Computed values

a-SiO2 with F coverage of 4.1 nm⁻², surface F atom (bonded to Si, and to Hf of the adsorbate; 0.1 Å above the adsorbate-free surface's top heavy atom) beside intact adsorbed Hf(MeCp)2Me(OMe), at a coverage of 0.69/nm²; r²SCAN+rVV10 (remark: one small patch, and a learned potential made the glass; the surface is metastable, as it has a lower form; partly dissociated, with a bond stretched by over 18%); bond length F-Si: 1.77 Å; bond length F-Hf (to the adsorbate): 2.20 Å